DFT results

crystal; space group; system; functional; remark; volume [A^3/atom]
CuAg3Cd2Ge2S2Te6; P1, #1; 8 GPa; DFT (PBEsol); doubtful: this method may have relaxed the cell to another structure than the given one; 21.9